Calculated properties

## amorphous ZrSiO4, reaction Si-O + H2 → Si-H + H-O of one molecule with one Si-O bond, at one 1.64 Å bond picked as typical, with the attacked Si bonded to 4 O, and the leaving O to 2 Si at an angle of 120° to the bond
r2SCAN+rVV10 results
remark: a learned potential made the glass; other bonds change too; the highest of 2 saddles
change in zero-point energy from the isolated gas molecule and empty glass to the transition state: 0.14 eV

## a-LaAlO3, reaction Al-O + H2O → Al-OH + H-O of one molecule with one Al-O bond, one reaction site chosen for a low transition state: 1.71 Å bond, attacked Al 4-fold coordinated by O, leaving O linked to 1 Al and 2 La, making angles of 128° and 130° with the bond
r2SCAN+rVV10 results
remark: a learned potential made the glass; other bonds change too; rough, as the saddle's unstable mode wasn't resolved; the attacked bond doesn't fully break; includes a lasting rearrangement of the glass
change in zero-point energy from the isolated gas molecule and empty glass to the transition state: 0.09 eV

## a-Zr2Al2O7, reaction Al-O + H2 → Al-H + H-O of one molecule with one Al-O bond, one reaction site chosen for a low transition state: 1.81 Å bond, attacked Al 5-fold coordinated by O, leaving O linked to 1 Al and 2 Zr, making angles of 101° and 125° with the bond
r2SCAN+rVV10 results
remark: a learned potential made the glass; other bonds change too; the attacked bond doesn't fully break
change in zero-point energy from the isolated gas molecule and empty glass to the transition state: 0.11 eV
reaction-energy zero-point correction ΔZPE (free gas and pristine glass as reference): 0.26 eV

## a-La2Si2O7, reaction Si-O + H2 → Si-H + H-O of one molecule with one Si-O bond, one reaction site chosen for a low transition state: 1.59 Å bond, attacked Si 4-fold coordinated by O, leaving O linked to 1 Si and 2 La, making angles of 94° and 114° with the bond
r2SCAN+rVV10 results
remark: a learned potential made the glass; other bonds change too; the attacked bond doesn't fully break
change in zero-point energy from the isolated gas molecule and empty glass to the transition state: 0.16 eV
reaction-energy zero-point correction ΔZPE (free gas and pristine glass as reference): 0.26 eV